Simulation summary

| Formula | Space group | Case | Method | Result |
|---|---|---|---|---|
| ordered Hg0.25Zn0.75S | Pm | (010) in-plane biaxial strain of +3% | r²SCAN | ΔE vs. the undeformed cell 14.82 meV/atom; average in-plane stress (tensile positive) 3.725 GPa |
| HgInAlTe4 | I-4 | uniaxial ε_[110] = +2.4%, ε⊥ = 0 | MACE-MPA-0 (machine-learned potential) | ΔE vs. the undeformed cell 2.802 meV/atom; σ (uniaxial, tension positive) 1.016 GPa |
| ordered Ga0.875Al0.125N | P3m1 | (0001) in-plane biaxial strain of +1% | GFN1-xTB (tight binding) | ΔE vs. the undeformed cell 1.697 meV/atom; average in-plane stress (tensile positive) 2.056 GPa |
| Pb2CuTeO6 | I4/m | -1% biaxial strain in the (001) plane | SevenNet-l3i5 (machine-learned potential) | ΔE vs. the undeformed cell 1.608 meV/atom; average in-plane stress (tensile positive) -1.999 GPa |